First-principles data

formula; symmetry; functional; result
BeCo₁₆Fe₈Sn₇; Fm3̄m, #225; r2SCAN meta-GGA; "ρ_calc 9.03 g/cm³; decomposition energy (negative if stable) 65 meV/atom; cohesion energy 4.42 eV per atom; DOS at EF 0.17 per eV per atom"
Be₇C₂N₂; P4̄m2, #115; r2SCAN meta-GGA; "ρ_calc 2.56 g/cm³; cohesion energy 5.32 eV per atom"
OsPZr; P6̄2m, #189; r2SCAN meta-GGA; "ρ_calc 11.27 g/cm³; cohesion energy 6.74 eV per atom; DOS at EF 0.67 per eV per atom"
nickel germanide; P6₃/mmc, #194; r2SCAN meta-GGA; "ρ_calc 7.92 g/cm³; cohesion energy 4.49 eV per atom; DOS at EF 0.44 per eV per atom"